Rb2Pd3Se4 in Fddd | DFT (PBE) (remark: doubtful: it includes the strain energy of another functional's geometry) | formation energy per atom: -0.7 eV atom⁻¹